Calculated properties

At the r2SCAN+rVV10 level, the (001) surface of CoGa2 (space group Cmcm) (12.1 Å film) shows an electronic DOS in a window of about ±0.2 eV centered on the Fermi energy of 0.507 states/eV per atom. According to r²SCAN, a neutral Se antisite on the Ni site in TlNi₂Se₂ (space group I4/mmm) (relative to the pure elements, supercell of 25 atoms) has an E_f of 1.4 eV. According to GGA-PBEsol, Na₂Co₂CaBa₃N₂ (space group Fmmm) has a vt (polycrystal) of 2.346 km/s and a Debye characteristic temperature from elastic data of 273.8 K. At the PBEsol+DMFT level, Mn₃Nb₂Ge (space group P6₃/mmc) shows a computed energy band gap of 0.0 eV. According to GGA-PBEsol, Cd substituting for Tl (9-fold site) in Tl3FeCl5 (space group Fmmm) (1 in 12) has a lattice parameter a of 11.56 Å, a length of lattice vector b of 11.33 Å, a length of lattice vector c of 14.53 Å, an average of the 9 shortest interatomic distances from the doping site of 3.142 Å and a lattice volume change on a per-atom basis of -1.776 %. According to r²SCAN, the L12-ordered CuAu₃(311) surface (4.8 Å thick layer) has a WF of 5.1 eV. At the r²SCAN level, a neutral Al vacancy (4-fold site) in Al₂In₄N₅As (space group Cm) (relative to the pure elements, supercell of 36 atoms) shows an E_f of 6.7 eV. At the HSE06 level, Pd replacing Ni in Ni₃C (space group P6₃22) (sublattice concentration 1/18) (remark: doubtful: it includes the strain energy of another functional's geometry) shows a ΔE_sub of 0.2 eV.